Crystal & Space group & Functional & Result & lab value \\
\hline
orthorhombic As2 Hg1 Ra2 & Ibam & r2SCAN+rVV10 & net magnetic moment 0.00 μB per atom & - \\
orthorhombic B1 Ge1 Ru2 Sr1 & F222 & DFT (PBE) & net magnetic moment 0.00 μB per atom & - \\
monoclinic titanium dioxide & Cm & DFT (r2SCAN) & formation energy -3.22 eV per atom & TiO2 (rutile, P42/mnm): formation enthalpy = -945 kJ/mol, or -3.26 eV/atom (298.15 K) \\
cubic La1 Pt3 S4 & Pm-3n & DFT (r2SCAN) & net magnetic moment 0.00 μB per atom & - \\